DFT results

3R-MoS₂ by HSE06 -> calculated band gap 1.43 eV
RbCoGe2O6 (R3) by HSE06 -> calculated band gap 5.00 eV